Simulation summary

- Cu2ZnSnS4 (space group I-4), Mn substituting for Cu (site 2 of 2), under -0.8% of biaxial strain in the (001) plane, 12.5% Mn: DFT (PBEsol) (remark: doubtful: the moment doesn't fit the electron count, so bands are partly filled on this k-mesh) theoretical electronic gap between occupied and empty levels 0.000 eV
- trigonal Cd6S3SeTe2 (space group #156), neutral tellurium-site vacancy (site 1 of 2), calculated in a cell of 36 atoms: PBE+D3(BJ) theoretical electronic gap between occupied and empty levels 0.030 eV
- trigonal AlGaIn2Sb4 (space group #156), magnesium replacing indium (site 1 of 2), ε_biaxial = -2.4%, strain plane (0001) in the ordered-cell basis, doping level 1/8: r2SCAN meta-GGA theoretical electronic gap between occupied and empty levels 0.000 eV
- trigonal trigermanium tetranitride (space group #159), carbon replacing nitrogen (site 1 of 4), substituted fraction x = 1/16: HSE06@PBE theoretical electronic gap between occupied and empty levels 2.138 eV, total spin magnetic moment of the cell 1 Bohr magnetons, maximum site-projected spin moment 0.248 Bohr magnetons
- Cd3HgSe2Te2 (space group Pmm2), under -1% of biaxial strain in the (001) plane ({001} on the underlying tetragonal axes): DFT-LDA theoretical electronic gap between occupied and empty levels 0.000 eV
- germanium carbide, neutral carbon-site vacancy in a sheet, calculated in a cell of 32 atoms: HSE06+D3(BJ) theoretical electronic gap between occupied and empty levels 0.765 eV, maximum site-projected spin moment 0.280 Bohr magnetons
- galena (lead monosulfide): DFT (PBEsol) theoretical electronic gap between occupied and empty levels 0.195 eV
- SnSi3 (space group P-4m2), Bi substituting for Sn, 25% Bi: DFT (PBEsol) theoretical electronic gap between occupied and empty levels 0.000 eV
- trigonal SiGe (space group #156), indium replacing silicon, substituted fraction x = 1/18: DFT (PBEsol) theoretical electronic gap between occupied and empty levels 0.000 eV
- trigonal AlIn2Sb2As (space group #156), neutral antimony-site vacancy (next to 4 In), calculated in a cell of 24 atoms: DFT (PBEsol) (remark: doubtful: the moment doesn't fit the electron count, so bands are partly filled on this k-mesh) theoretical electronic gap between occupied and empty levels 0.000 eV
- trigonal ZrHfS2Se2 (space group #156), nitrogen replacing sulfur (next to 3 Hf), biaxial ε∥ = +1% on (0001), doping level 1/8: PBE+D3(BJ) theoretical electronic gap between occupied and empty levels 0.000 eV
- trigonal GeSi3 (space group #156), neutral germanium-site vacancy (site 3 of 4), calculated in a cell of 48 atoms: HSE06 hybrid DFT (remark: doubtful: the moment doesn't fit the electron count, so bands are partly filled on this k-mesh) theoretical electronic gap between occupied and empty levels 0.000 eV, total spin magnetic moment of the cell 0.506 Bohr magnetons, maximum site-projected spin moment 0.083 Bohr magnetons